Computed values

## bare (0001) surface of α-Al2O3, Cl atom (bonded to W; Cl-W 2.27 Å) of intact adsorbed WOCl4, at a coverage of 0.73/nm²
HSE06 ΔSCF on r²SCAN+rVV10 geometries results
remark: its lab check passed, but had no case like this; partly dissociated, with a bond stretched by over 18%; at best metastable, as a reacted form is lower; a bond of the surface opens; less sure, as electrons probably drifted into a level that the hole pulls down
binding energy Eb of the chlorine 2p3/2 level with respect to the vacuum level of the surface without adsorbates (calibrated to one measured line): 204.89 eV

## polar o-HfO2 with 6.25% of the cations replaced by Sc and 1.56% of the O sites left vacant as compensation, (001) film, -2% biaxial strain, one Hf30Sc2O63 SQS, lowest-barrier unconstrained switching path found, 32 f.u.
HSE06 on r²SCAN+rVV10 geometries results
remark: not checked against measurements; the path passes a structure below both polar states
switching barrier Eb: 30.8 meV per formula unit

## HfSiO4 in I4_1/amd, nearest-neighbor La_Hf–V_O pair, charge 0, spin 1/2, about Cs symmetry, nucleus: Hf with 7 O at 2.04 to 2.25 Å, 3.16 Å from the atom with the most spin
HSE06 hybrid DFT results
remark: this charge is never the stable one
integrated spin magnetization in the atom's Voronoi volume: 0.040 electrons
local p-channel spin population (PAW-sphere projection): 0.001 electrons
Nd↑ − Nd↓ in the atom's PAW sphere: 0.016 electrons

## antipolar orthorhombic (Pbca) HfO2 with La on 12.5% of the cation sites, Si on 6.25% of the cation sites and compensating vacancies on 3.12% of the O sites, stress-free, one quasi-random Hf26La4Si2O62 cell
HSE06 on r²SCAN+rVV10 geometries results
remark: not checked against measurements
relative energy with respect to the ferroelectric Pca2_1 phase: -1.4 meV per formula unit

## ordered In0.25Al0.75P in P-43m, Ti_i, alloy with an ordered atomic arrangement
HSE06 hybrid DFT results
remark: a lower state may be missing; this method missed its lab check on levels
ZPL energy for electron capture by the +2 charge state: 1.44 eV
relaxation energy for electron capture in charge state +2: 0.16 eV
average vibrational quantum for electron capture by a centre of charge +2: 41 meV
S (Huang–Rhys, lower bound) for e⁻ capture at q = +2: 3.8
configuration-coordinate crossing-point barrier for electron capture by the +2 charge state: 2.60 eV
Eem (radiative e⁻ capture, initial charge +2): 1.28 eV

## amorphous In-Ga-O with In:Ga = 2:1, Ga atom (bonded to 4 O; 3.84 Å from the defect) at an O vacancy holding one H (charge -1; as H on metal; the missing O was bonded to 1 In and 2 Ga; nearest metals Ga at 1.7 Å, Ga at 1.9 Å, In at 1.9 Å, In at 3.2 Å and In at 3.3 Å)
LAK on r²SCAN geometries results
remark: such values missed their lab check; a learned potential made the glass; it may ionize in a larger cell; metals trap two of the electrons, and in HSE06 such forms are almost never as stable as charge +1
gallium-71 quadrupolar coupling C_Q: 30.8 MHz

## pristine Cu(111), C atom (bonded to H, 2 C and Sc, and to Cu of the surface) of intact adsorbed ScCp3, at a coverage of 1.14/nm²
PBEsol ΔSCF on r²SCAN+rVV10 geometries results
remark: its lab check passed, but had no case like this; partly dissociated, with a bond stretched by over 18%
C 1s binding energy (referenced to the Fermi level, calibrated to one measured line): 284.22 eV

## amorphous indium gallium zinc oxide with an atomic ratio of In:Ga:Zn = 3:1:1, O atom (bonded to 2 In and 1 Ga; 2.83 Å from the defect) at interstitial H (charge +1; as a hydroxyl; nearest metals In at 2.6 Å, In at 2.6 Å, In at 2.6 Å, Ga at 2.7 Å and In at 2.8 Å)
r2SCAN meta-GGA results
remark: not checked against measurements; a learned potential made the glass; includes a lasting rearrangement of the glass; without the cell's charged background, about 0.2 eV higher per unit of positive charge; with the core hole its sign may differ
initial-state O 1s core-level binding energy shift relative to the O average in the defect-free film: 0.07 eV
O 1s BE shift (initial state only, same atom, defective minus pristine): 0.14 eV

## β-Si3N4(0001) with 6.0 NH2/nm² and 6.0 NH/nm², gain peak (mostly the wag of NH2 bonded to two Si) in the infrared difference spectrum (after less before, reacting groups only, field normal to the surface, 20 cm-1 line width) of the step N-H* + MoF6 → N-MoF5* + HF, supercell cross-section 1.5 nm²
r²SCAN+rVV10 results
remark: not checked against measurements; other bonds also changed, which the equation doesn't show; the product may have lower forms
IR intensity increase ΔI per cell, as one line of the same peak height: 17 km/mol

## IrSi in Pnma, Ag migration by the vacancy mechanism, on Si's site, paired with a vacancy of Si, axes b < a < c
RPBE on r²SCAN geometries results
remark: not checked against measurements
binding energy of the solute–vacancy pair (positive values mean binding): 0.54 eV

## 2-atom Mn cluster on CH3-terminated Si(111), with one CH3 per top-layer Si atom, most stable isomer not lying flat on the surface
r²SCAN+rVV10 results
remark: may include a change of the surface itself; an atom lies within the surface
smallest Mn-Mn separation within the cluster: 2.39 angstrom
d_min to surface Si: 2.27 angstrom
ms of the cluster (Hirshfeld, net): 5.5 μB
metal–support adhesion energy of the whole cluster, with the free cluster held in its adsorbed shape (positive if bound): 1.79 eV

## interstitial H in amorphous In-W oxide (In:W = 14:1)
DD-PBE0 results
remark: a learned potential made the glass; not checked against measurements; single trapped electrons weren't searched, and may be lower in hybrids
standard deviation over sites of the (+1/-1) transition level (only hydride configurations counted for charge -1): 0.17 eV

## hexagonal AlN (P63mc) with P substituting for 2.78% of the N atoms (1.3×10²¹ cm⁻³), without spin-orbit coupling, periodic arrangement of neutral dopant atoms, undoped bulk r2SCAN cell dimensions
r2SCAN meta-GGA results
remark: not checked against measurements; the valence band edge is ill-defined
theoretical mean energy of the P p level in the gap above the valence band edge: 0.51 eV
theoretical bottom of the P p level in the gap, above the valence band edge: 0.17 eV
theoretical upper edge of the P p gap level relative to the VBM: 0.76 eV
occupied fraction of the P p-like level inside the energy gap: 100 %
fraction of the P p level in the band gap residing on P: 36 %

## the reaction Ru(dmpd)2* → Ru(CH3C(CH)CHC(CH2)CH3)(dmpd)* + H* on Ru(10-15) precovered with 5.9 O per nm², 1.69 nm² cell, dmpd: 2,4-dimethylpentadienyl
harmonic transition-state theory on RPBE//rev-vdW-DF2 results
remark: the layer rearranges into a higher form than its reference, and a lower one may exist; the search may have missed a lower arrangement of the layer; may be too fast, as any rise to the separated fragments isn't counted; the reactant is unbound in this method, so this means little
log10 k_fwd (s⁻¹) at 200 °C: 8.4
log10 k_fwd (s⁻¹) at 300 °C: 9.3
log10 k_fwd (s⁻¹) at 400 °C: 9.9

## Pt(111)/w-AlN(0001)/Pt(111) capacitor in short circuit, 8 cation planes thick, fcc Pt strained to fit the film, abrupt single-domain model, with 1 N removed and 1 O added for each outermost cation at its top interface, polarized toward the top interface
PBEsol with a finer k-mesh on r²SCAN+rVV10 geometries results
remark: not checked against measurements; an electrode reconstructed; an electrode reconstructed in the reference capacitor; includes any change in the interface's reconstruction
interface N replacement energy vs. the stoichiometric interface and N2 and O2 at 0 K (uncorrected): -2.42 eV per N replaced

## C2* on Al-terminated D0₂₃ (tI16) ZrAl3(110)
rev-vdW-DF2 results
net adsorbate charge (Bader partitioning of the electron density): -2.28 e
ΔΦ (after minus before adsorption) at one adsorbate per 1.47 nm²: 0.16 eV
ω_max of the adsorbate (harmonic): 1461 1/cm

## 2H-AlN, nearest-neighbor Ga_Al–V_N pair, charge 0, spin 1/2, about C1 symmetry, nucleus: Al with 3 N at 1.88 to 1.91 Å, 3.09 Å from the atom with the most spin
HSE06 hybrid DFT results
remark: the isotropic part lacks core polarization
isotropic component of the aluminum-27 hyperfine interaction: 112 MHz
axial part b of the aluminum-27 hyperfine interaction (A∥ = A_iso + 2b): 9.06 MHz

## Fd-3m diamond doped to a level of 1.4×10²¹/cm³ by replacing 0.781% of its C with Si, without spin-orbit coupling, periodic arrangement of neutral dopant atoms, undoped bulk r2SCAN cell dimensions
HSE06 on r²SCAN geometries results
remark: not checked against measurements
conduction band velocity renormalization v/v_undoped at the nominal Fermi level for one electron per dopant (corrected for Brillouin-zone folding): 0.99
spectral weight retained by the unfolded CB at the energy that one electron per dopant would fill it to: 81 %
Si character of the conduction band at the Fermi level corresponding to one electron per dopant: 2.8 %
pre-doping CB weight on the replaced atom at EF for 1 e⁻ per dopant: 0.8 %

## bare monoclinic HfO2(001), surface Hf atom (bonded to 4 O, and to 2 O of the adsorbate; 0.8 Å below the adsorbate-free surface's top heavy atom) beside intact adsorbed CoCp(CO)2, coverage 0.95 per nm²
r²SCAN on r²SCAN+rVV10 geometries results
remark: the surface is metastable, as it has a lower form; a bond of the surface opens; less sure, as electrons probably drifted into a level that the hole pulls down
net Bader charge of the core-ionized hafnium atom, core-hole charge included: 2.73 e

## amorphous indium gallium zinc oxide with an atomic ratio of In:Ga:Zn = 10:1:1, In atom (neighbours O at 2.12, 2.13, 2.19, 2.28 and 2.35 Å; H at 1.90 Å; nearest metal In at 3.30 Å; 1.9 Å from the defect) at an O vacancy with one H 2.1 Å away (charge -1; as H on metal; the missing O was bonded to 3 In and 1 Zn; the metals nearest to the vacant site are In at 1.6 Å, In at 1.8 Å, Zn at 2.4 Å, In at 2.8 Å and In at 3.5 Å)
LAK on r²SCAN geometries results
remark: such values missed their lab check, which had only other elements; a learned potential made the glass; it may ionize in a larger cell; metals trap two of the electrons, and in HSE06 such forms are almost never as stable as charge +1
QCC C_Q for In-115: 67 MHz
asymmetry parameter η of the electric field gradient tensor: 0.78

## monoclinic ZrO2 in P21/c, Mg on Zr's site next to Ti on Zr's site, charge -1, spin 1/2, about C1 symmetry, nucleus: Ti with 7 O at 1.78 to 2.51 Å, part of the defect, 4.22 Å from the atom with the most spin
HSE06 hybrid DFT results
remark: not checked against measurements; this charge is never the stable one
nuclear quadrupole coupling constant CQ of ⁴⁷Ti: 21.1 MHz
ηQ: 0.86

## HCN* decomposition into CN* and H* on iridium (111) precovered with 6.8 CN nm⁻², cell cross-section 1.03 nm^2
rev-vdW-DF2 results
remark: not checked against measurements; the layer rearranges into a higher form than its reference, and a lower one may exist; the search may have missed a lower arrangement of the layer
reaction energy at infinite separation of the adsorbed species: 1.29 eV

## A-La2O3, B_La
r2SCAN meta-GGA results
remark: the spin is unsure; this charge state isn't settled
μ_B in the PAW sphere at defect charge state q = +3: 0.00 μB
μ_B in the PAW sphere at defect charge state q = -1: 0.00 μB

## Si2CN4 in Aea2, vanadium atom occupying a Si lattice site
HSE06 hybrid DFT results
remark: less sure for a partly filled d or f shell; the host's gap may be too narrow; this method missed its lab check
trap level Et − Ev (0/1+): 1.40 eV
donor ionization energy (0/1+): 4.38 eV
acceptor ionization energy (1-/0): 2.79 eV
trap depth Ec − Et (1-/0): 2.99 eV